Formula  Space group  Theory  Result
MgNa$_{2}$C$_{4}$  P4$_{2}$/nmc  PBEsol  energy of formation 0.35 eV per atom
SnRh$_{3}$B  P4/mbm  PBE  energy of formation -0.43 eV per atom
AuMn$_{4}$Rb$_{2}$As$_{3}$  P4/mmm  r2SCAN+rVV10  largest atomic moment 3.93 μB; magnetisation 0.00 T
KBaIrP2  Cmcm  PBE  density 5.51 g/cm³; energy above competing phases 145 meV/atom; cohesive energy 4.02 eV/atom; states at Fermi level 0.38 per eV per atom